Computed values

We ran r²SCAN on ZnGaAl₅ [#123] and found that its elastic constant (C11) is 99.5 GPa, its elastic constant (C12) is 88.0 GPa, its elastic constant (C13) is 54.6 GPa, its elastic constant (C33) is 107 GPa, its elastic constant (C44) is 22.1 GPa and its elastic constant (C66) is 38.2 GPa. We ran r²SCAN+rVV10 on C₁₄H₁₄N₂NiO₅S₂ [#2] and found that its elastic constant (C44) is 13.0 GPa, its elastic constant (C55) is 6.4 GPa, its elastic constant (C66) is 8.0 GPa, its elastic constant (C14) is 0.8 GPa, its elastic constant (C15) is 3.8 GPa and its elastic constant (C16) is 3.7 GPa. When Cu₆ZnGe [#187] is calculated with r²SCAN, the elastic constant (C11) is 212 GPa, the elastic constant (C12) is 134 GPa, the elastic constant (C13) is 95.8 GPa, the elastic constant (C33) is 255 GPa and the elastic constant (C44) is 44.8 GPa. When Rh₂GaSi [#123] is calculated with r²SCAN, the elastic constant (C11) is 397 GPa, the elastic constant (C12) is 99.4 GPa, the elastic constant (C13) is 151 GPa, the elastic constant (C33) is 287 GPa, the elastic constant (C44) is 17.3 GPa and the elastic constant (C66) is 39.2 GPa. We ran r²SCAN+rVV10 on C10H16N2O8 [P-1] and found that its elastic constant (C11) is 37.7 GPa, its elastic constant (C12) is 10.9 GPa, its elastic constant (C13) is 20.9 GPa, its elastic constant (C22) is 25.0 GPa, its elastic constant (C23) is 12.0 GPa and its elastic constant (C33) is 62.2 GPa. When Sr₈Mn₂PtN₈ [#12] is calculated with r²SCAN, the elastic constant (C46) is -0.6 GPa. We ran r²SCAN+U on AgZnNi₂F₈ [#12] and found that its elastic constant (C44) is 21.1 GPa, its elastic constant (C55) is 40.7 GPa, its elastic constant (C66) is 10.4 GPa, its elastic constant (C15) is 12.1 GPa, its elastic constant (C25) is 5.0 GPa and its elastic constant (C35) is 2.5 GPa. We ran r²SCAN+rVV10 on C₁₆H₂₄Br₂O₈ [#2] and found that its elastic constant (C45) is 1.0 GPa, its elastic constant (C46) is -2.8 GPa and its elastic constant (C56) is -1.7 GPa. When NiRh₂Te₄ [#12] is calculated with r²SCAN, the elastic constant (C44) is 49.0 GPa, the elastic constant (C55) is 41.7 GPa, the elastic constant (C66) is 29.1 GPa, the elastic constant (C15) is -16.0 GPa, the elastic constant (C25) is 4.8 GPa and the elastic constant (C35) is -2.4 GPa. We ran r²SCAN on V₂Mn₃Si [#65] and found that its elastic constant (C44) is 118 GPa, its elastic constant (C55) is 114 GPa and its elastic constant (C66) is 63.5 GPa. We ran r²SCAN+rVV10 on Y₂S₃ [#12] and found that its elastic constant (C46) is 8.7 GPa. When Mg2In2Bi [P-1] is calculated with r²SCAN+rVV10, the elastic constant (C24) is -0.2 GPa, the elastic constant (C25) is 0.4 GPa, the elastic constant (C26) is 0.1 GPa, the elastic constant (C34) is 1.9 GPa, the elastic constant (C35) is -1.1 GPa and the elastic constant (C36) is -0.1 GPa. We ran r²SCAN on La₂ScIn₃ [#123] and found that its elastic constant (C11) is 67.6 GPa, its elastic constant (C12) is 47.8 GPa, its elastic constant (C13) is 48.4 GPa, its elastic constant (C33) is 84.6 GPa, its elastic constant (C44) is 43.7 GPa and its elastic constant (C66) is 45.7 GPa. We ran r²SCAN on Sr₂Ir₂GaSn₃ [#8] and found that its elastic constant (C11) is 78.3 GPa, its elastic constant (C12) is 43.2 GPa, its elastic constant (C13) is 39.5 GPa, its elastic constant (C22) is 141 GPa, its elastic constant (C23) is 75.2 GPa and its elastic constant (C33) is 112 GPa. When Sr₃Pd₂Al₄ [#12] is calculated with r²SCAN, the elastic constant (C11) is 70.5 GPa, the elastic constant (C12) is 30.6 GPa, the elastic constant (C13) is 35.3 GPa, the elastic constant (C22) is 90.0 GPa, the elastic constant (C23) is 37.8 GPa and the elastic constant (C33) is 77.8 GPa. When Fe₁₇O₁₈ [#2] is calculated with r²SCAN+U, the elastic constant (C11) is 264 GPa, the elastic constant (C12) is 118 GPa, the elastic constant (C13) is 125 GPa, the elastic constant (C22) is 247 GPa, the elastic constant (C23) is 123 GPa and the elastic constant (C33) is 253 GPa. When Ca₅Cu₂ [#15] is calculated with r²SCAN, the elastic constant (C11) is 37.8 GPa, the elastic constant (C12) is 17.1 GPa, the elastic constant (C13) is 19.0 GPa, the elastic constant (C22) is 42.8 GPa, the elastic constant (C23) is 22.1 GPa and the elastic constant (C33) is 44.5 GPa. We ran r²SCAN+U on BaFe2(P2O7)2 [P-1] and found that its elastic constant (C24) is 3.9 GPa, its elastic constant (C25) is 2.5 GPa, its elastic constant (C26) is -15.7 GPa, its elastic constant (C34) is 0.5 GPa, its elastic constant (C35) is 1.4 GPa and its elastic constant (C36) is -6.0 GPa. When Ca₂Pt₃Sb [#166] is calculated with r²SCAN, the elastic constant (C11) is 204 GPa, the elastic constant (C12) is 70.8 GPa, the elastic constant (C13) is 85.7 GPa, the elastic constant (C33) is 214 GPa, the elastic constant (C44) is 40.6 GPa and the elastic constant (C14) is 7.6 GPa. When Y₂Ni₂Ge [#15] is calculated with r²SCAN, the elastic constant (C46) is 4.1 GPa. When Pd2AuF11 [Ibam] is calculated with r²SCAN+rVV10 (remark: elastically unstable), the elastic constant (C44) is -3.0 GPa, the elastic constant (C55) is 8.3 GPa and the elastic constant (C66) is 18.3 GPa. When BaCrF₅ [#19] is calculated with r²SCAN+U, the elastic constant (C11) is 55.2 GPa, the elastic constant (C12) is 37.2 GPa, the elastic constant (C13) is 29.5 GPa, the elastic constant (C22) is 79.1 GPa, the elastic constant (C23) is 37.7 GPa and the elastic constant (C33) is 125 GPa. When Cu2CdSnTeSe3 [Cm] is calculated with r²SCAN+rVV10, the elastic constant (C11) is 96.0 GPa, the elastic constant (C12) is 33.3 GPa, the elastic constant (C13) is 51.2 GPa, the elastic constant (C22) is 94.6 GPa, the elastic constant (C23) is 51.8 GPa and the elastic constant (C33) is 76.6 GPa. When Ta₂Ni₃Pt₂ [#12] is calculated with r²SCAN, the elastic constant (C11) is 408 GPa, the elastic constant (C12) is 212 GPa, the elastic constant (C13) is 179 GPa, the elastic constant (C22) is 325 GPa, the elastic constant (C23) is 244 GPa and the elastic constant (C33) is 306 GPa.